compound, case, functional, remark, result
amorphous Ga-Zn oxide (Ga:Zn = 1:1), "O atom (bonded to 2 Ga and 2 Zn at 1.90 to 2.27 Å), defect-free, quenched sample 7", r2SCAN meta-GGA, such values missed their lab check; a learned potential made the glass, ¹⁷O QCC (C_Q) -3.34 MHz; electric field gradient asymmetry parameter 0.52
amorphous In-Ga oxide (In:Ga = 1:2), "O atom (bonded to 3 In and 1 Ga; 3.84 Å from the defect) at an O vacancy (charge +2; the missing O was bonded to 1 In and 2 Ga; nearest metals Ga at 1.8 Å, In at 2.1 Å, Ga at 2.6 Å, Ga at 3.2 Å and In at 3.3 Å)", r2SCAN meta-GGA, such values missed their lab check; a learned potential made the glass; includes a lasting rearrangement of the glass, ¹⁷O QCC (C_Q) 2.83 MHz; electric field gradient asymmetry parameter 0.68
amorphous 2:3:1 indium-gallium-zinc oxide, "O atom (bonded to 2 In and 1 Zn; 3.09 Å from the defect) at an O vacancy (charge 0; the missing O was bonded to 1 In and 2 Ga; nearest metals Ga at 1.7 Å, Ga at 1.8 Å, In at 2.6 Å, In at 3.2 Å and Zn at 3.5 Å)", LAK on r2SCAN geometries, such values missed their lab check; a learned potential made the glass, ¹⁷O QCC (C_Q) 2.99 MHz
amorphous 1:2:1 indium-gallium-zinc oxide, "O atom (bonded to 2 In, 1 Ga and 1 Zn; 3.45 Å from the defect) at interstitial H (charge +1; as a hydroxyl; nearest metals Ga at 2.4 Å, Zn at 2.6 Å, Ga at 2.7 Å, Ga at 3.3 Å and In at 3.4 Å)", HSE06 on r2SCAN geometries, such values missed their lab check; a learned potential made the glass, ¹⁷O QCC (C_Q) 4.97 MHz
amorphous Ga2O3, "O atom (neighbours Ga at 1.85 Å (which has 4 O), Ga at 1.91 Å (3 O), Ga at 1.92 Å (4 O); 2.61 Å from the defect) at interstitial H (charge -1; as H on metal; nearest metals Ga at 1.5 Å, Ga at 2.2 Å, Ga at 2.7 Å, Ga at 2.8 Å and Ga at 2.9 Å)", r2SCAN meta-GGA, such values missed their lab check; a learned potential made the glass; usually not the lowest form at this charge, ¹⁷O QCC (C_Q) 5.84 MHz; electric field gradient asymmetry parameter 0.65
amorphous In-Ga-Zn oxide (In:Ga:Zn = 1:4:1), "O atom (bonded to 2 In and 2 Ga at 1.90 to 2.44 Å), defect-free, quenched sample 7", r2SCAN meta-GGA, such values missed their lab check; a learned potential made the glass, ¹⁷O QCC (C_Q) 3.64 MHz; electric field gradient asymmetry parameter 0.56
amorphous indium-gallium oxide (1:5 In:Ga), "O atom (bonded to 3 Ga; 2.04 Å from the defect) at an O vacancy (charge +2; the missing O was bonded to 3 Ga; nearest metals Ga at 2.1 Å, Ga at 2.4 Å, Ga at 3.0 Å, Ga at 3.1 Å and Ga at 3.6 Å)", HSE06 on r2SCAN geometries, such values missed their lab check; a learned potential made the glass; includes a lasting rearrangement of the glass, ¹⁷O QCC (C_Q) 6.60 MHz
amorphous In-Zn oxide (In:Zn = 2:1), "O atom (bonded to 2 In and 2 Zn; 2.88 Å from the defect) at interstitial H (charge -1; as a hydroxyl; nearest metals Zn at 2.4 Å, Zn at 2.5 Å, Zn at 2.5 Å, Zn at 2.6 Å and In at 3.0 Å)", HSE06 on r2SCAN geometries, "such values missed their lab check; a learned potential made the glass; it may ionize in a larger cell; metals trap two of the electrons, and in HSE06 such forms are almost never as stable as charge +1", ¹⁷O QCC (C_Q) -2.58 MHz
amorphous indium-zinc oxide (1:3 In:Zn), "O atom (bonded to 1 In and 3 Zn; 2.97 Å from the defect) at an O vacancy with one H 4.1 Å away (charge -1; as H on metal; the missing O was bonded to 1 In and 3 Zn; the metals nearest to the vacant site are In at 1.4 Å, Zn at 1.8 Å, Zn at 2.1 Å, Zn at 2.7 Å and Zn at 3.3 Å)", LAK on r2SCAN geometries, "such values missed their lab check; a learned potential made the glass; it may ionize in a larger cell; metals trap two of the electrons, and in HSE06 such forms are almost never as stable as charge +1", ¹⁷O QCC (C_Q) 2.62 MHz
amorphous indium-gallium oxide (1:1 In:Ga), "O atom (bonded to 1 In and 2 Ga; 3.69 Å from the defect) at interstitial H (charge -1; as a hydroxyl; nearest metals Ga at 2.3 Å, Ga at 2.5 Å, In at 2.5 Å, In at 3.2 Å and In at 3.2 Å)", HSE06 on r2SCAN geometries, "such values missed their lab check; a learned potential made the glass; metals trap two of the electrons, and in HSE06 such forms are almost never as stable as charge +1; includes a lasting rearrangement of the glass", ¹⁷O QCC (C_Q) 4.65 MHz
amorphous Ga-Zn oxide (Ga:Zn = 5:1), "O atom (bonded to 2 Ga and 1 Zn; 3.82 Å from the defect) at an O vacancy holding two H (charge 0; as two H on metals; the missing O was bonded to 3 Ga; nearest metals Ga at 1.8 Å, Ga at 2.1 Å, Ga at 2.2 Å, Ga at 3.1 Å and Zn at 3.4 Å)", r2SCAN meta-GGA, such values missed their lab check; a learned potential made the glass, ¹⁷O QCC (C_Q) 5.75 MHz; electric field gradient asymmetry parameter 0.31
amorphous-phase InGaZnO4, "O atom (bonded to 1 In, 1 Ga and 2 Zn; 3.96 Å from the defect) at an O vacancy with one H 2.3 Å away (charge -1; as H on metal; the missing O was bonded to 3 In and 1 Ga; the metals nearest to the vacant site are In at 1.9 Å, In at 1.9 Å, Ga at 2.1 Å, In at 2.6 Å and Ga at 3.6 Å)", r2SCAN meta-GGA, "such values missed their lab check; a learned potential made the glass; it may ionize in a larger cell; metals trap two of the electrons, and in HSE06 such forms are almost never as stable as charge +1; the sign means little, as η is near 1", ¹⁷O QCC (C_Q) -2.65 MHz; electric field gradient asymmetry parameter 0.91
amorphous In-Ga oxide (In:Ga = 3:1), "O atom (bonded to 4 In; 2.85 Å from the defect) at an O vacancy holding one H (charge +1; as H on metal; the missing O was bonded to 3 In and 1 Ga; nearest metals In at 2.0 Å, In at 2.4 Å, Ga at 2.5 Å, In at 2.6 Å and In at 2.8 Å)", r2SCAN meta-GGA, such values missed their lab check; a learned potential made the glass; includes a lasting rearrangement of the glass, ¹⁷O QCC (C_Q) 3.64 MHz; electric field gradient asymmetry parameter 0.13
amorphous 3:1:1 indium-gallium-zinc oxide, "O atom (bonded to 3 In and 1 Zn at 2.02 to 2.33 Å), melt-quench model no. 5, without defects", r2SCAN meta-GGA, such values missed their lab check; a learned potential made the glass, ¹⁷O QCC (C_Q) 4.86 MHz; electric field gradient asymmetry parameter 0.13
amorphous 3:2:1 indium-gallium-zinc oxide, "O atom (bonded to 1 In and 2 Ga; 2.92 Å from the defect) at interstitial H (charge -1; as a hydroxyl; nearest metals Ga at 2.3 Å, Zn at 2.6 Å, In at 2.7 Å, Ga at 2.7 Å and Ga at 3.0 Å)", r2SCAN meta-GGA, "such values missed their lab check; a learned potential made the glass; it may ionize in a larger cell; metals trap two of the electrons, and in HSE06 such forms are almost never as stable as charge +1", ¹⁷O QCC (C_Q) 5.05 MHz; electric field gradient asymmetry parameter 0.64
amorphous gallium-zinc oxide (2:1 Ga:Zn), "O atom (bonded to 3 Ga; 3.13 Å from the defect) at interstitial H (charge +1; as a hydroxyl; nearest metals Ga at 2.2 Å, Ga at 2.4 Å, Ga at 2.6 Å, Ga at 3.1 Å and Zn at 3.3 Å)", LAK on r2SCAN geometries, such values missed their lab check; a learned potential made the glass, ¹⁷O QCC (C_Q) 4.81 MHz
amorphous indium-zinc oxide (1:2 In:Zn), "O atom (bonded to 1 In and 3 Zn; 3.76 Å from the defect) (the lower in coupling of 2 such) at an O vacancy (charge 0; the missing O was bonded to 1 In and 3 Zn; nearest metals Zn at 1.7 Å, In at 2.4 Å, Zn at 2.4 Å, Zn at 2.7 Å and Zn at 3.0 Å)", r2SCAN meta-GGA, such values missed their lab check; a learned potential made the glass, ¹⁷O QCC (C_Q) 2.60 MHz; electric field gradient asymmetry parameter 0.03
amorphous-phase In2O3, "O atom (bonded to 3 In; 2.94 Å from the defect) at interstitial H (charge -1; as H on metal; nearest metals In at 1.9 Å, In at 2.7 Å, In at 2.9 Å, In at 3.1 Å and In at 3.2 Å)", HSE06 on r2SCAN geometries, such values missed their lab check; a learned potential made the glass; usually not the lowest form at this charge, ¹⁷O QCC (C_Q) 4.96 MHz
amorphous 1:1:2 indium-gallium-zinc oxide, "O atom (bonded to 2 In and 1 Zn; 3.68 Å from the defect) at an O vacancy (charge +2; the missing O was bonded to 2 In and 2 Zn; nearest metals Zn at 2.3 Å, In at 2.3 Å, In at 2.4 Å, Zn at 2.9 Å and Zn at 3.2 Å)", HSE06 on r2SCAN geometries, such values missed their lab check; a learned potential made the glass; includes a lasting rearrangement of the glass, ¹⁷O QCC (C_Q) 4.26 MHz
amorphous 1:3:6 indium-gallium-zinc oxide, "O atom (bonded to 2 Ga and 1 Zn; 2.92 Å from the defect) at an O vacancy (charge 0; the missing O was bonded to 1 Ga and 3 Zn; nearest metals Zn at 1.5 Å, Ga at 2.2 Å, Zn at 2.4 Å, Zn at 2.6 Å and Ga at 3.1 Å)", LAK on r2SCAN geometries, such values missed their lab check; a learned potential made the glass; it may ionize in a larger cell, ¹⁷O QCC (C_Q) 3.74 MHz
amorphous Ga-Zn oxide (Ga:Zn = 1:2), "O atom (bonded to 3 Ga; 2.61 Å from the defect) at interstitial H (charge -1; as H on metal; nearest metals Zn at 1.7 Å, Ga at 1.7 Å, Zn at 2.7 Å, Zn at 3.0 Å and Zn at 3.1 Å)", HSE06 on r2SCAN geometries, such values missed their lab check; a learned potential made the glass; usually not the lowest form at this charge, ¹⁷O QCC (C_Q) 5.38 MHz
amorphous indium-gallium oxide (2:1 In:Ga), "O atom (bonded to 3 In and 1 Ga at 1.86 to 2.32 Å), melt-quench model no. 8, without defects", r2SCAN meta-GGA, such values missed their lab check; a learned potential made the glass, ¹⁷O QCC (C_Q) -3.49 MHz; electric field gradient asymmetry parameter 0.81
amorphous indium-zinc oxide (5:1 In:Zn), "O atom (bonded to 3 In and 1 Zn; 2.79 Å from the defect) at an O vacancy holding one H (charge +1; as H on metal; the missing O was bonded to 4 In; nearest metals In at 2.1 Å, In at 2.2 Å, In at 2.2 Å, In at 2.4 Å and In at 3.8 Å)", LAK on r2SCAN geometries, such values missed their lab check; a learned potential made the glass; includes a lasting rearrangement of the glass, ¹⁷O QCC (C_Q) 2.60 MHz
amorphous 1:3:2 indium-gallium-zinc oxide, "O atom (bonded to 3 Ga; 2.55 Å from the defect) at an O vacancy with one H 2.6 Å away (charge -1; as H on metal; the missing O was bonded to 1 Ga and 3 Zn; the metals nearest to the vacant site are Ga at 1.5 Å, Zn at 1.7 Å, Zn at 1.8 Å, Zn at 3.0 Å and Ga at 3.3 Å)", LAK on r2SCAN geometries, "such values missed their lab check; a learned potential made the glass; metals trap two of the electrons, and in HSE06 such forms are almost never as stable as charge +1", ¹⁷O QCC (C_Q) 3.71 MHz